Calculations on a neutral Al interstitial in Sr₂Zn₄InAl₃ (#115) (30-atom simulation cell) with DFT-r2SCAN yield a density of states within about 0.4 eV of the Fermi level of 0.305 states/eV per atom.